When LiMg3Pd8Sn4 (Pm-3m, no. 221) is calculated with r2SCAN meta-GGA, the formation energy from the elements is -0.66 eV atom⁻¹.
Experimentally, V2O5 (orthorhombic, Pmmn) has a formation enthalpy of -1551 kJ/mol (298 K). When vanadium(V) oxide (V2O5) (P4/n, no. 85) is calculated with HSE06 hybrid DFT, the formation energy from the elements is -2.36 eV atom⁻¹.